formula; theory; remark; neutral-state formation energy with body-centred cubic tungsten as the reference phase [eV]; formation energy of the neutral defect under W-rich conditions [eV]; formation energy of the neutral defect under Se-rich conditions [eV]
W adatom on freestanding monolayer 2H-WSe₂ under 2% biaxial tensile strain; rev-vdW-DF2; "the same atoms are lower as another defect; not checked against measurements"; 5.62; 5.62; 7.07